With PBEsol, we obtain for a neutral Bi antisite on the I site in tetragonal YbBi<sub>2</sub>O<sub>4</sub>I [P4/mmm] (pure-element reservoirs, 32-atom supercell) an energy of formation of 2.7 eV.
With vdW-DF2, we obtain for a neutral O interstitial in tetragonal Mo<sub>2</sub>Si [I4/mcm] (24-atom simulation cell, Si-rich chemical potentials) (remark: doubtful: it includes the strain energy of another functional's geometry) an energy of formation of 0.5 eV.
With PBEsol, we obtain for a neutral S vacancy (site 6 of 6) in MgCd4HgS6 [Cm] (36-atom cell, from the pure elements) an energy of formation of 2.7 eV.
Calculations on a neutral S monovacancy in rhombohedral CsBiSTe [R3m] (pure-element reservoirs, 28-atom supercell) with HSE06 (remark: doubtful: it includes the strain energy of another functional's geometry) yield an energy of formation of 2.4 eV.